| compound | symmetry | system | functional | bond length d of the most stretched Fe–Fe pair at a shear strain of 17.5% [Å] | bond length d of the most stretched Fe–Fe pair at a shear strain of 21% [Å] |
|---|---|---|---|---|---|
| iron (Fe) | Im-3m, #229 | under (110)[001] shear, all other stress components relaxed | DFT (PBEsol) | 2.687 | 2.745 |